Simulation summary

amorphous oxide with a metal composition of In:Ga:Zn = 1:3:6, O atom (neighbours Ga at 1.88 Å (which has 4 O), Zn at 1.93 Å (4 O), Zn at 1.95 Å (4 O), In at 2.63 Å (4 O); 3.05 Å from the defect) at an O vacancy (charge +1; the missing O was bonded to 1 In and 2 Zn; nearest metals In at 2.0 Å, Zn at 2.5 Å, Zn at 2.9 Å, Zn at 2.9 Å and Zn at 3.0 Å) by HSE06 on r2SCAN geometries (remark: a learned potential made the glass; it may ionize in a larger cell; this form is never the stable one in HSE06) -> net s spin on the atom (in its PAW sphere) 0.008 electrons, net p spin on the atom (in its PAW sphere) 0.035 electrons
one Ne atom on free-standing monolayer 1T-HfS2 with one S vacancy in the upper face, TS geometry for crossing the membrane by HSE06-D3(BJ) on r2SCAN+rVV10 geometries -> calculated gap between the filled and empty levels at Γ (in a periodic sheet of 47 atoms) 0.39 eV
otherwise clean Si$_{0.5}$Ge$_{0.5}$(001)-(2×1) coherently strained to Si (−2.0% strain), reaction H* + H* → H2(g) (recombinative desorption) at neighbouring atoms of two dimers in one row (Si-H and Si-H), periodic surface cell, 2.36 nm² by transition-state theory on r2SCAN+rVV10 (remark: this method missed its lab check on barriers; a higher saddle may lie on the way; one random arrangement of the alloy) -> log10 of the rate constant of crossing the barrier in s⁻¹ (400 °C) -5.2, log10 of the rate constant of crossing the barrier in s⁻¹ (600 °C) -0.7, log10 of the rate constant of crossing the barrier in s⁻¹ (800 °C) 2.1, log10 of the rate constant of crossing the barrier in s⁻¹ (1000 °C) 4.0
gaseous SiH(OSiH3), name: hydrido(siloxo)silicon by ωB97M-V//ωB97X-D3(BJ) -> Si 3p share of the extra electron's orbital in the relaxed anion 92 %, O 2p share of the extra electron's orbital in the relaxed anion 6 %, root-mean-square radius of the extra electron's orbital in the relaxed anion 2.1 Å
the reaction CH2COH* → CH2CO* + H* on Ir(111) by harmonic transition-state theory on RPBE//rev-vdW-DF2 -> log10 of the forward rate constant in s⁻¹ (200 °C) 7.2, log10 of the forward rate constant in s⁻¹ (300 °C) 8.2, log10 of the forward rate constant in s⁻¹ (400 °C) 8.9, log10 of the backward rate constant in s⁻¹ (300 °C, per site at unit coverages) 8.4
isolated neutral Ti–Rh atom pair, lowest-energy electronic solution found, head-on encounter, energy as E$_{CM}$ by scalar-relativistic LDA (remark: not checked against measurements) -> distance of closest approach (at 1 eV) 1.455 Å, distance of closest approach (at 3 eV) 1.422 Å, distance of closest approach (at 10 eV) 1.338 Å, distance of closest approach (at 30 eV) 1.201 Å, distance of closest approach (at 100 eV) 0.996 Å, distance of closest approach (at 300 eV) 0.796 Å
electron-capture-induced dissociation of vapor-phase Mo(OH) into OH and Mo⁻ by CCSD(T)//ωB97X-D3(BJ) (remark: not checked against measurements) -> thermochemical threshold energy at 0 K 2.88 eV
OH-terminated amorphous InGaZnO$_4$ (6.9 OH nm⁻²), surface O atom (bonded to H and Ga, and to Al of the adsorbate; donating an H bond to O; 0.1 Å above the adsorbate-free surface's top heavy atom) beside intact adsorbed AlMe3, at a coverage of 0.86/nm² by PBEsol ΔSCF on r2SCAN+rVV10 geometries (remark: its lab check passed, but had no case like this; one small patch, and a learned potential made the glass; the surface is metastable, as it has a lower form; at best metastable, as a reacted form is lower) -> core-level O 1s binding energy (from the vacuum level of the adsorbate-free surface, calibrated to one measured line) 537.11 eV, core-level O 1s binding-energy shift (relative to the substrate's own line) 2.46 eV
hydrogenated amorphous silicon carbonitride (SiCN:H) with 21% H (modelled as Si46N32C26H28), reaction Si-N + HF → Si-F + H-N of one molecule with one Si-N bond, at one 1.73 Å bond picked as typical, with the attacked Si bonded to 2 N and 2 C, and the leaving N to 3 Si at angles of 121° and 122° to the bond by PBE0-D3(BJ) on r2SCAN+rVV10 geometries (remark: the glass is a bond-switching model; this glass's gap and easiest reactions may be those of defects) -> calculated gap of the cell at Γ (before the molecule comes) 4.64 eV, calculated gap of the cell at Γ (with the molecule beside it, before it reacts) 4.58 eV
OH-terminated α-cristobalite SiO$_2$(101) bearing 4.9 single Si–OH groups per square nanometer, C atom (in C6H19GaN3; bonded to 3 H and N; C-N 1.44 Å; one of 4 alike) of reacted Ga(NMe2)3 (turned into C6H19GaN3 (with H from the slab, on O)), at a coverage of 0.61/nm² by HSE06 ΔSCF on r2SCAN+rVV10 geometries (remark: its lab check passed, but had no case like this; other products may be lower) -> core-level C 1s binding energy (from the vacuum level of the adsorbate-free surface, calibrated to one measured line) 291.37 eV
P atom inserted into amorphous Ti$_{42}$C$_{17}$N$_{41}$, inserted into the largest voids, then relaxed, average over sites by PBEsol on r2SCAN geometries (remark: not checked against measurements; a learned potential made the glass) -> solution energy (against bulk P) 0.06 eV
Ruddlesden–Popper (RP) compound Sr$_2$TiO$_4$, stress-free, space group I4/mmm, the ideal Ruddlesden-Popper cell's axes a ≤ b, single domain at 0 K and fixed strain by PBEsol (remark: the same calculation in r2SCAN+rVV10 missed its lab check) -> static permittivity along a 87.5, static permittivity along b 87.5, static permittivity along c 19.8
H_i near the SiO$_2$/GaN interface, both polar faces of GaN, amorphous SiO$_2$ side of interface 2, 3.6 Å in, GaN N face (000$\bar{1}$), bonds to 1 O when q = +1, to 1 Ga when q = -1 by r2SCAN (remark: one site in one model; one charge is only metastable; includes a wider rearrangement of the stack; the same calculation in HSE06 missed its lab check) -> transition level above valence band of GaN (+1/-1) 2.48 eV
reaction Ni(EtCp)2(g) + 3 AlH(CH3)2(g) → NiAl(s) + 2 Al(CH3)3(g) + 2 cyclo[C(CHCH3)CHCHCHCH](g) + 5/2 H2(g) by RPBE//rev-vdW-DF2 (remark: this method missed its lab check, putting depositions too far uphill) -> electronic reaction energy -1.45 eV, reaction free energy with each gas at 1 bar (200 °C) -3.06 eV, reaction free energy with each gas at 1 bar (300 °C) -3.34 eV, reaction free energy with each gas at 1 bar (400 °C) -3.63 eV
gaseous RuOBr4, name: tetrabromooxoruthenium by binary-encounter-Bethe (BEB) theory on Hartree-Fock orbitals with an ωB97M-V threshold (remark: not checked against measurements; Hartree-Fock's electronic state may differ from DFT's) -> total electron-impact ionization cross section at 10 eV 0.0328 Å², total electron-impact ionization cross section at 12 eV 0.600 Å², total electron-impact ionization cross section at 15 eV 3.30 Å², total electron-impact ionization cross section at 20 eV 8.09 Å², total electron-impact ionization cross section at 30 eV 14.3 Å², total electron-impact ionization cross section at 50 eV 19.1 Å²
CH$_3$(ads) on Cu(111), cell cross-section 0.9 nm^2 by optB88-vdW//rev-vdW-DF2 -> mean adsorption energy per adsorbate (negative if bound) (1.1 per nm²) -1.55 eV, mean adsorption energy per adsorbate (negative if bound) (3.3 per nm²) -1.57 eV, mean adsorption energy per adsorbate (negative if bound) (4.4 per nm²) -1.57 eV, mean adsorption energy per adsorbate (negative if bound) (5.5 per nm²) -1.56 eV, mean adsorption energy per adsorbate (negative if bound) (6.7 per nm²) -1.55 eV, mean adsorption energy per adsorbate (negative if bound) (7.8 per nm²) -1.56 eV
InSb (space group #216), Si substituting for Sb at an intrinsic stacking fault (ISF) on (111), q = -1, with respect to the same defect in the bulk on the polar fault's low-energy side by PBEsol on rescaled r2SCAN geometries (VASP) (remark: not checked against measurements; uncertain by about 0.005 eV from the potential step across the fault) -> site energy (0.5 Å from the fault's middle towards the anion face, in hexagonal stacking) 0.040 eV, site energy (3.3 Å from the fault's middle towards the cation face, in hexagonal stacking) 0.025 eV, site energy (4.3 Å from the fault's middle towards the anion face, in cubic stacking) 0.012 eV
single layer of MoS$_2$, one impact of a neutral 25 eV Xe atom, target at 0 K, bombarded at normal incidence, line of incidence 1.44 and 1.89 Å from two S atoms in the top surface plane, depth zero at the highest host atom, negative on the vacuum side by r2SCAN molecular dynamics (remark: one trajectory, not a mean) -> kinetic energy of the slab (at 1.3 fs) 0.00 eV, kinetic energy of the slab (at 11.6 fs) 0.00 eV, kinetic energy of the slab (at 22.3 fs) 0.01 eV, kinetic energy of the slab (at 33.4 fs) 0.23 eV, kinetic energy of the slab (at 45.7 fs) 1.63 eV, kinetic energy of the slab (at 48.5 fs) 2.08 eV
zircon-type HfSiO$_4$, boron substitutional on silicon (B$_\text{Si}$), charge +1, spin 1, about C2v symmetry, nucleus: O with 1 Si at 1.63 Å and 2 Hf at 2.07 to 2.39 Å, 2.82 Å from the atom with the most spin, mean of 2 alike by HSE06 (remark: a lower, rearranged state exists; the sign means little, as η is near 1) -> quadrupole coupling eQVzz/h of ¹⁷O 2.81 MHz, field-gradient asymmetry η 0.91
epsilon1-Cu3Ge (space group Pmmn), r2SCAN structure, axes a < c < b by r2SCAN + Boltzmann transport with a constant mean free path (remark: this method missed its lab check) -> ordinary weak-field Hall coefficient at 295 K (negative if electron-like) (field along a) 1.92 ×10⁻¹⁰ m³/C, ordinary weak-field Hall coefficient at 295 K (negative if electron-like) (field along b) 0.796 ×10⁻¹⁰ m³/C, ordinary weak-field Hall coefficient at 295 K (negative if electron-like) (field along c) 1.27 ×10⁻¹⁰ m³/C, ordinary weak-field Hall coefficient at 295 K (negative if electron-like) (averaged over directions) 1.33 ×10⁻¹⁰ m³/C
Mo((CH3)3CN)2(N(CH3)2)2 adsorbed on Mo(110) precovered with 14.3 Zn per nm², 1.75 nm² cell by optB88-vdW//rev-vdW-DF2 (remark: the same calculation in rev-vdW-DF2 missed its lab check on clean surfaces; it binds differently on the clean surface) -> change in adsorption energy from the clean surface (positive if weaker) 3.25 eV
diamond cubic Si, ruthenium interstitial (Ru$_\text{i}$), charge 0, spin 1, about Td symmetry, nucleus: Si with 4 Si at 2.33 to 2.35 Å, 4.79 Å from the atom with the most spin, mean of 4 alike by HSE06 (remark: the isotropic part lacks core polarization) -> principal ²⁹Si hyperfine value (smallest in size) 4.68 MHz, principal ²⁹Si hyperfine value (middle in size) 4.68 MHz, principal ²⁹Si hyperfine value (largest in size) 5.14 MHz
NiPdSi (space group #189), relaxed using the r2SCAN functional by LAK + Boltzmann transport with a constant relaxation time (remark: the same calculation in r2SCAN missed its lab check on Hall coefficients for a constant mean free path; the mean Hall coefficient's sign depends on the scattering that is assumed) -> ordinary weak-field Hall coefficient at 295 K (negative if electron-like) (field along a) 3.41 ×10⁻¹⁰ m³/C, ordinary weak-field Hall coefficient at 295 K (negative if electron-like) (field along c) -10.3 ×10⁻¹⁰ m³/C, ordinary weak-field Hall coefficient at 295 K (negative if electron-like) (averaged over directions) -1.18 ×10⁻¹⁰ m³/C
Ir substituting for Al at the Σ5 (310)[001] symmetric tilt grain boundary in CsCl-type IrAl, most stable site, one antisite atom per 0.85 nm² by r2SCAN -> shortest Ir-Al distance from the antisite atom 2.69 Å, shortest Ir-Ir distance from the antisite atom 2.72 Å, Bader charge of the Ir antisite atom -0.80 e, Hirshfeld magnetic moment of the Ir antisite atom 0.00 μB, Voronoi volume of the Ir antisite atom 16.0 Å³
amorphous In-Zn oxide (In:Zn = 1:2), O atom (bonded to 1 In and 3 Zn; 2.77 Å from the defect) at an O vacancy holding one H (charge +1; as H on metal; the missing O was bonded to 2 In and 2 Zn; nearest metals Zn at 2.0 Å, Zn at 2.1 Å, In at 2.1 Å, In at 2.4 Å and Zn at 3.4 Å) by LAK on r2SCAN geometries (remark: such values missed their lab check; a learned potential made the glass) -> quadrupole coupling C_Q of ¹⁷O -2.01 MHz
isolated neutral Ni–Mo atom pair, spin-polarized (unrestricted), lowest state found by scalar-relativistic CCSD(T) (remark: unlike r2SCAN's) -> net number of unpaired spins (2.2 Å apart) 6
gas-phase dissociation MnMe(CO)4⁻ → MnMe(CO)3⁻ + CO by ωB97M-V//ωB97X-D3(BJ) (remark: not checked against measurements; the double hybrid and the other functionals disagree) -> dissociation energy at 0 K 1.52 eV
H at an interstitial site in amorphous In-Ga-Zn oxide (In:Ga:Zn = 5:1:6 at. ratio), sample #5, 162 atoms by HSE06 (relaxed in HSE06) (remark: a learned potential made the glass; not checked against measurements; the RPA puts such levels lower in energy) -> transition level below conduction band (+1/-1, between each charge's most stable site, counting only the hydride at -1) -0.76 eV, transition level below conduction band (+1/-1, between each charge's most stable site) -0.53 eV
gas-phase reaction Si(nPr)4 → SiH(nPr)3 + propene by transition-state theory on ωB97M-V//PBE0-D3(BJ) (remark: not checked against measurements) -> log10 of the high-pressure rate constant in s⁻¹ (200 °C) -24.9, log10 of the high-pressure rate constant in s⁻¹ (300 °C) -18.1, log10 of the high-pressure rate constant in s⁻¹ (400 °C) -13.3
(001)-oriented polar orthorhombic Hf$_{0.5}$Zr$_{0.5}$O$_2$ (space group Pca2_1) between short-circuited (110)-oriented tungsten electrodes, 8 cation planes thick, ordered alloy, bcc W strained to fit the film, abrupt single-domain model, polarization counted from cubic fluorite, with 1/6 O removed for each outermost cation at its top interface, at the top electrode by PBEsol on r2SCAN+rVV10 geometries (remark: the same calculation in r2SCAN+rVV10 missed its lab check; includes any change in the interface's bonding) -> change in the electron barrier on polarization switching (pointing away from the electrode minus toward it) -0.15 eV
1T-PtS$_2$ monolayer, free-standing, with adjacent upper-face and lower-face S vacancies at minimum separation and one Fe atom by HSE06+rVV10 on r2SCAN+rVV10 geometries (remark: not checked against measurements; the empty opening is metastable; leaving the opening costs more) -> barrier to pass through the sheet from where it lands 1.04 eV
4H-SiC, magnesium substitutional on carbon (Mg$_\text{C}$), 4H phase, quasicubic C site, charge-neutral, Mg displaced into an interstitial–vacancy-like configuration, defect density 1e20 cm⁻³, within the RTA at 300 K by PBEsol (partly with r2SCAN force constants) + T-matrix and Boltzmann transport (remark: the same calculation in r2SCAN missed its lab check; from a small supercell, whose images affect the defect strongly) -> phonon frequency (below which 50% of the heat is carried) 2.3 THz, phonon mean free path (below which 50% of the heat is carried) 2400 nm